Q: What does DFT-r2SCAN give for germanium (space group Fd3̄m, No. 227) (under uniaxial tension along [221], all other stress components relaxed)?
A: The transverse strain along [11̄0] at 15% tensile strain is -0.3 %, the transverse strain along [11̄0] at 17.5% tensile strain is -0.3 %, the transverse strain along [11̄0] at 20% tensile strain is -0.2 %, the transverse strain along [11̄0] at 22.5% tensile strain is -0.2 %, the transverse strain along [11̄0] at 25% tensile strain is -0.1 % and the transverse strain along [11̄0] at 27.5% tensile strain is 0.0 %.

Q: What does DFT-r2SCAN give for silica (space group P3₁21, No. 152) (low-quartz structure, tension ∥ [101̄0], all other σij = 0)?
A: The transverse strain perpendicular to the loading direction and to [1̄21̄0] at 1% tensile strain is -0.1 %, the transverse strain perpendicular to the loading direction and to [1̄21̄0] at 2.5% tensile strain is -0.3 %, the transverse strain perpendicular to the loading direction and to [1̄21̄0] at 5% tensile strain is -0.9 %, the transverse strain perpendicular to the loading direction and to [1̄21̄0] at 7.5% tensile strain is -2.0 %, the transverse strain perpendicular to the loading direction and to [1̄21̄0] at 8.8% tensile strain is -2.7 % and the transverse strain perpendicular to the loading direction and to [1̄21̄0] at 10% tensile strain is -3.5 %.

Task: estimate the DFT-r2SCAN result for copper (space group Fm3̄m, No. 225) ([100] tensile test at a constant confining pressure of 4 GPa, other stresses relaxed, stress and strain measured from the hydrostatically compressed state) (remark: past the first instability in r2SCAN).
Answer: transverse strain perpendicular to the loading direction and to [010] at 25% tensile strain -5.7 %, transverse strain perpendicular to the loading direction and to [010] at 27.5% tensile strain -6.0 %, transverse strain perpendicular to the loading direction and to [010] at 30% tensile strain -6.2 %, transverse strain perpendicular to the loading direction and to [010] at 32.5% tensile strain -6.4 %, transverse strain perpendicular to the loading direction and to [010] at 35% tensile strain -6.5 % and transverse strain perpendicular to the loading direction and to [010] at 37.5% tensile strain -6.6 %

Task: estimate the DFT-r2SCAN result for ruthenium aluminide (space group Pm3̄m, No. 221) (under uniaxial tension along [110], all other stress components relaxed) (remark: run without spin, though a magnetic state lies lower at the highest stress).
Answer: transverse strain along [001] at 1% tensile strain -0.4 %, transverse strain along [001] at 2.5% tensile strain -0.9 %, transverse strain along [001] at 5% tensile strain -1.7 %, transverse strain along [001] at 7.5% tensile strain -2.3 %, transverse strain along [001] at 10% tensile strain -2.7 % and transverse strain along [001] at 12.5% tensile strain -3.0 %

Task: estimate the DFT-r2SCAN result for gallium arsenide (space group F4̄3m, No. 216) (under uniaxial tension along [111], all other stress components relaxed).
Answer: transverse strain along [11̄0] at 15% tensile strain -1.3 % and transverse strain along [11̄0] at 17.5% tensile strain -1.3 %

Task: estimate the DFT-r2SCAN result for molybdenum (space group Im3̄m, No. 229) (under uniaxial tension along [211], all other stress components relaxed).
Answer: transverse strain along [011̄] at 15% tensile strain -5.1 %, transverse strain along [011̄] at 17.5% tensile strain -6.1 %, transverse strain along [011̄] at 20% tensile strain -7.5 %, transverse strain along [011̄] at 21.2% tensile strain -8.2 % and transverse strain along [011̄] at 22.5% tensile strain -9.8 %

Q: What does DFT-r2SCAN give for an ordered substitutional alloy with Cd occupying 1/8 of the Al sites in aluminum nitride (space group P6₃mc, No. 186) (WZ structure, P3m1 Al₇CdN₈ cell, charge state q = 0, tension ∥ [0001], other σij = 0)?
A: The transverse strain along [21̄1̄0] at 1% tensile strain is -0.3 %, the transverse strain along [21̄1̄0] at 2.5% tensile strain is -0.6 %, the transverse strain along [21̄1̄0] at 5% tensile strain is -1.1 %, the transverse strain along [21̄1̄0] at 7.5% tensile strain is -1.4 %, the transverse strain along [21̄1̄0] at 10% tensile strain is -1.7 % and the transverse strain along [21̄1̄0] at 12.5% tensile strain is -1.9 %.

Q: What does DFT-r2SCAN give for tantalum (space group Im3̄m, No. 229) (uniaxial tension along [111] superimposed on a constant hydrostatic tensile stress of 2 GPa, other stress components relaxed, stress and strain relative to the hydrostatic state) (remark: the structure may change to another form before the highest stress)?
A: The transverse strain perpendicular to the loading direction and to [11̄0] at 9.4% tensile strain is -3.1 %, the transverse strain perpendicular to the loading direction and to [11̄0] at 10% tensile strain is -3.4 %, the transverse strain perpendicular to the loading direction and to [11̄0] at 12.5% tensile strain is -4.1 %, the transverse strain perpendicular to the loading direction and to [11̄0] at 15% tensile strain is -4.7 % and the transverse strain perpendicular to the loading direction and to [11̄0] at 17.5% tensile strain is -5.2 %.

Q: What does DFT-r2SCAN give for indium antimonide (space group F4̄3m, No. 216) (under uniaxial tension along [100], all other stress components relaxed)?
A: The transverse strain along [010] at 1% tensile strain is -0.3 %, the transverse strain along [010] at 2.5% tensile strain is -0.8 %, the transverse strain along [010] at 5% tensile strain is -1.6 %, the transverse strain along [010] at 7.5% tensile strain is -2.3 %, the transverse strain along [010] at 10% tensile strain is -3.0 % and the transverse strain along [010] at 12.5% tensile strain is -3.5 %.

Q: What does DFT-r2SCAN give for CoSi2 (space group Fm-3m) (fluorite-type structure, under a constant hydrostatic tension of 2 GPa, in tension along [100], other stresses relaxed, stress and strain counted from the hydrostatic state) (remark: run without spin, though a magnetic state lies lower at the highest stress; past the first instability in r2SCAN)?
A: The transverse strain perpendicular to the loading direction and to [010] at 45% tensile strain is -9.0 %, the transverse strain perpendicular to the loading direction and to [010] at 47.5% tensile strain is -9.2 %, the transverse strain perpendicular to the loading direction and to [010] at 50% tensile strain is -9.4 %, the transverse strain perpendicular to the loading direction and to [010] at 52.5% tensile strain is -9.5 %, the transverse strain perpendicular to the loading direction and to [010] at 55% tensile strain is -9.7 % and the transverse strain perpendicular to the loading direction and to [010] at 57.5% tensile strain is -9.8 %.

Task: estimate the DFT-r2SCAN result for nickel monoaluminide (space group Pm3̄m, No. 221) ([100] tensile test at a constant confining pressure of 4 GPa, other stresses relaxed, stress and strain measured from the hydrostatically compressed state) (remark: past the first instability in r2SCAN).
Answer: transverse strain perpendicular to the loading direction and to [010] at 55% tensile strain -11.7 %, transverse strain perpendicular to the loading direction and to [010] at 57.5% tensile strain -11.8 %, transverse strain perpendicular to the loading direction and to [010] at 60% tensile strain -11.9 %, transverse strain perpendicular to the loading direction and to [010] at 62.5% tensile strain -12.0 %, transverse strain perpendicular to the loading direction and to [010] at 65% tensile strain -12.1 % and transverse strain perpendicular to the loading direction and to [010] at 67.5% tensile strain -12.2 %

Q: What does DFT-r2SCAN give for strontium titanate (space group Pm3̄m, No. 221) (cubic perovskite structure, in tension along [111], other stresses relaxed) (remark: in r2SCAN the structure is unstable, or nearly so, even before it's strained; run without spin, though a magnetic state lies lower at the highest stress)?
A: The transverse strain perpendicular to the loading direction and to [11̄0] at 30% tensile strain is -4.4 %, the transverse strain perpendicular to the loading direction and to [11̄0] at 32.5% tensile strain is -4.6 %, the transverse strain perpendicular to the loading direction and to [11̄0] at 35% tensile strain is -4.7 %, the transverse strain perpendicular to the loading direction and to [11̄0] at 37.5% tensile strain is -4.9 %, the transverse strain perpendicular to the loading direction and to [11̄0] at 40% tensile strain is -5.0 % and the transverse strain perpendicular to the loading direction and to [11̄0] at 42.5% tensile strain is -5.1 %.

Q: What does DFT-r2SCAN give for scandium trialuminide (space group Pm3̄m, No. 221) (L1_2 phase, under uniaxial tensile stress along [100]) (remark: past the first instability in r2SCAN)?
A: The transverse strain perpendicular to the loading direction and to [010] at 15% tensile strain is -2.0 %, the transverse strain perpendicular to the loading direction and to [010] at 17.5% tensile strain is -2.4 %, the transverse strain perpendicular to the loading direction and to [010] at 20% tensile strain is -2.6 %, the transverse strain perpendicular to the loading direction and to [010] at 22.5% tensile strain is -2.7 %, the transverse strain perpendicular to the loading direction and to [010] at 25% tensile strain is -2.9 % and the transverse strain perpendicular to the loading direction and to [010] at 27.5% tensile strain is -3.2 %.

Task: estimate the DFT-r2SCAN result for silicon carbide (space group P6₃mc, No. 186) (4H polytype, [21̄1̄3] uniaxial tension, all other stress components zero).
Answer: transverse strain perpendicular to the loading direction and to [011̄0] at 1% tensile strain -0.1 %, transverse strain perpendicular to the loading direction and to [011̄0] at 2.5% tensile strain -0.4 %, transverse strain perpendicular to the loading direction and to [011̄0] at 5% tensile strain -0.7 %, transverse strain perpendicular to the loading direction and to [011̄0] at 7.5% tensile strain -1.0 %, transverse strain perpendicular to the loading direction and to [011̄0] at 10% tensile strain -1.4 % and transverse strain perpendicular to the loading direction and to [011̄0] at 12.5% tensile strain -1.7 %

Task: estimate the DFT-r2SCAN result for an ordered substitutional alloy with C occupying 1/8 of the Si sites in silicon (space group Fd3̄m, No. 227) (neutral Si₇C supercell, space group P4̄3m, uniaxial tension along [111], all other stress components relaxed).
Answer: transverse strain perpendicular to the loading direction and to [11̄0] at 12.5% tensile strain -1.5 %, transverse strain perpendicular to the loading direction and to [11̄0] at 13.1% tensile strain -1.5 %, transverse strain perpendicular to the loading direction and to [11̄0] at 13.8% tensile strain -1.5 % and transverse strain perpendicular to the loading direction and to [11̄0] at 15% tensile strain -1.4 %

Task: estimate the DFT-r2SCAN result for ruthenium (space group P6₃/mmc, No. 194) ([21̄1̄0] tensile test at a constant confining pressure of 4 GPa, other stresses relaxed, stress and strain measured from the hydrostatically compressed state).
Answer: transverse strain perpendicular to the loading direction and to [0001] at 1% tensile strain -0.3 %, transverse strain perpendicular to the loading direction and to [0001] at 2.5% tensile strain -0.7 %, transverse strain perpendicular to the loading direction and to [0001] at 5% tensile strain -1.3 %, transverse strain perpendicular to the loading direction and to [0001] at 7.5% tensile strain -2.0 %, transverse strain perpendicular to the loading direction and to [0001] at 10% tensile strain -2.7 % and transverse strain perpendicular to the loading direction and to [0001] at 12.5% tensile strain -3.5 %